At the r2SCAN level, the (N_O–Ga_Sn) defect complex in tetragonal SnO shows a metastable (-/0) CTL above the VBM of 0.33 eV and a metastable (2-/-) CTL above the VBM of 0.45 eV. According to r2SCAN, the NiPdP(10-10) surface (P-62m, No. 189) (terminated by Pd over P) has a mean tensile surface stress (τ_11 + τ_22)/2 of 2.2 N/m. According to HSE06, the (Nb_Ti–Mg_Ti) defect complex in rutile TiO2 (P4_2/mnm, No. 136) (remark: sensitive to the host's soft mode; the host may rearrange around Mg_Ti–Nb_Ti(+1)) has a pairing energy (> 0 is attractive) for Fermi level at the host's own trapped hole's level of 0.10 eV. According to HSE06, F on O's site in GeNb2O6 (Cc) (site 4a at 0.06 0.08 0.29) (remark: further charges may be stable) has a (0/+) CTL above the VBM of 2.27 eV and a (0/+) CTL below the CBM of 0.42 eV. According to r²SCAN+rVV10 with HSE06 band edges, the Tb_Pr defect in PrOBr (P4/nmm, No. 129) (in the growth that favours it most) has a formation energy ΔE_f with the Fermi level at the center of the bandgap of 0.18 eV. At the HSE06 level, the Cu3VTeS3(10-11) surface (R3m, No. 160) (terminated by a half-occupied layer of Cu over Te, from the bulk band edges) shows an E_vac − E_VBM of 4.64 eV. According to HSE06, the (H_i–Hf_La) defect complex in hexagonal La2O3 (P-3m1, No. 164) (remark: a level of Hf_La–H_i(-1) may be missing; a level of Hf_La–H_i(-2) may be missing) has a (2-/-) CTL above the VBM of 5.15 eV and a (2-/-) CTL below the CBM of 0.16 eV. According to r2SCAN, the v_Mg⁰ defect in SrMgPd (Pnma, No. 62) (Mg-rich) has a defect formation enthalpy ΔH_f of 1.20 eV. At the r2SCAN level, the v_O⁰ defect in TeO3 (R-3c, No. 167) (O-rich) shows a defect formation energy (no ionic relaxation) of 2.65 eV and a ΔM_tot of 0.0 μ_B. At the r2SCAN level, the (110) surface of Ba5Nb2O10 (Cmc21) (ending in half a plane of Ba4O2 over O) shows a surface energy σ of 0.74 J m⁻². According to r²SCAN+rVV10 with HSE06 band edges, Mg on In's site in Li2In2SiSe6 (Cc) (site 4a at 0.02 0.4 0.31) has a PL band width W(300 K) for electron capture by the 0 state of 0.48 eV. At the r2SCAN level, the Cu2FeSiS4(010) surface (Pmn2_1, No. 31) (terminated by Cu2S2 over SiS, from the bulk band edges) shows an E_vac − E_VBM of 5.19 eV. At the HSE06 level, the (v_Be–B_Be) defect complex in wurtzite BeO (remark: some electrons of B_Be–v_Be(-5) may be the host's own; B_Be–v_Be(-5) may not be converged) shows a metastable (5-/4-) CTL above the VBM of 9.08 eV and a metastable (5-/4-) CTL below the CBM of 0.49 eV. At the r2SCAN level, the AgCu3O2(0001) surface (R-3m, No. 166) (terminated by O over AgCu3) shows a surface energy σ of 0.36 J m⁻². At the HSE06 level, Fe migration by the interstitial mechanism in ZnO (wurtzite, charge +2, unpaired electrons: 4) (remark: this method missed its lab check) shows an energy barrier for diffusion within the (0 0 1) plane of 0.49 eV. At the r2SCAN level, the Ca2ZrS4(010) surface (Pbam, No. 55) (terminated by Ca over S, from the bulk band edges) shows an electron affinity (EA) of 4.01 eV. At the HSE06 level, the Te_Sb defect in wurtzite GaSb shows a (0/+) CTL above the VBM of 0.74 eV and a (0/+) CTL below the CBM of 0.00 eV. At the r²SCAN with HSE06 band edges level, the N_O defect in NaPO3NH3 (P6_3, No. 173) shows an E_ZPL (electron capture, initial charge 0) of 4.77 eV, a Franck–Condon relaxation energy on electron trapping by the 0 charge state of 1.35 eV, an avg. phonon energy (e⁻ capture at q = 0) of 128 meV, a lower-bound Huang-Rhys factor for capture of an electron by the defect with charge 0 of 10.5, a classical CC-diagram barrier to nonradiative electron trapping by a defect of charge 0 of 2.17 eV and a free-to-bound emission peak (radiative electron capture, initial q = 0) of 3.42 eV. According to HSE06, Si on B's site next to a vacancy of B in BN (F-43m) has a pairing energy (> 0 is attractive) for E_F at the VBM of 0.04 eV, a pairing energy (> 0 is attractive) for E_F at midgap of 2.14 eV and a pairing energy (> 0 is attractive) for neutral pair from neutral constituents of 4.92 eV. At the r²SCAN+rVV10 level, the (010) surface of Ba3Bi2Se6 (C2/m) (ending in Ba3Bi2Se6 over Ba3Bi2Se6, from the bulk band edges) shows an E_vac − E_VBM of 4.73 eV. According to r²SCAN with HSE06 band edges, the N_O defect in double perovskite Ba2YTaO6 (Fm-3m, No. 225) (in the growth that favours it most) (remark: further charges may be stable; The perfect crystal gains by a distortion that a defect or a carrier set off in another calculation, so it is probably unstable at 0 K, and these numbers are for the undistorted form) has a formation energy (charge +3, Fermi level at VBM) of -1.83 eV, a formation energy (charge +2, Fermi level at VBM) of -1.17 eV, a formation energy (charge +1, Fermi level at VBM) of 0.45 eV, a formation energy (charge 0, Fermi level at VBM) of 1.91 eV and a formation energy (charge -1, Fermi level at VBM) of 3.80 eV. According to DD-RSH-CAM, the Si_Mg defect in beta-Mg2SiO4 (site 8g at 0.25 0.63 0.25) (remark: further charges may be stable) has a (0/2+) CTL above the VBM of 6.10 eV and a (0/2+) CTL below the CBM of 2.74 eV. According to HSE06, the Cu2CdGeTeSe3(20-1) surface (Cm, No. 8) (terminated by Te over 2 Cu, from the bulk band edges) has an E_vac − E_VBM of 5.83 eV. At the r²SCAN+rVV10 with HSE06 band edges level, the v_Bi defect in Ba2BiInS5 (Cmc2_1, No. 36) (in the growth that favours it most) (remark: further charges may be stable) shows a formation energy ΔE_f with the Fermi level at the center of the bandgap of 1.48 eV. At the r²SCAN+U level, the Mg2VO3(10-12) surface (P-3m1, No. 164) (terminated by Mg2VO3 over Mg2VO3) shows an unoccupied surface-state position below the conduction band edge of 1.44 eV and a mean tensile surface stress (τ_11 + τ_22)/2 of 3.1 N/m. According to r2SCAN, a random alloy of RhAl1−xMnx (x = 0.75) (Pm-3m, No. 221) has a cell volume per atom of 13.8 A^3/atom. At the r2SCAN level, the (K_i–C_Si) defect complex in α-quartz SiO2 shows a (+/2+) CTL above the VBM of -0.06 eV and a (0/+) CTL above the VBM of 4.33 eV. At the HSE06 level, N on O's site in CaB4O7 (Pmn21) (site 4b at 0.23 0.86 0.66) (remark: further charges may be stable) shows a (-/0) CTL above the VBM of 2.41 eV and a (-/0) CTL below the CBM of 6.18 eV. At the HSE06 level, BiSbO3 (Pnnm, No. 58) shows a calculated energy band gap of an isolated layer of 4.39 eV. According to HSE06, the S_i defect in ordered SrSe0.2S0.8 (C2/m, No. 12) (remark: further charges may be stable) has a (0/2+) CTL above the VBM of 0.20 eV, a (0/2+) CTL below the CBM of 3.09 eV, a (2-/0) CTL above the VBM of 3.07 eV and a (2-/0) CTL below the CBM of 0.22 eV. According to HSE06, the (S_O–N_O) defect complex in baddeleyite-type HfO2 (remark: the host may rearrange around N_O–S_O(+3); a level of N_O–S_O may be missing) has a pairing energy (> 0 is attractive) for N_O⁺ + S_O²⁺ ⇌ (N_O-S_O)³⁺ of 2.15 eV. At the r2SCAN level, the v_Al⁰ defect in MgCuAl4 (Cmcm, No. 63) (site 4c at 0 0.57 0.25, Al-rich) shows a defect formation energy (no ionic relaxation) of 0.86 eV and a ΔM_tot of 0.0 μ_B.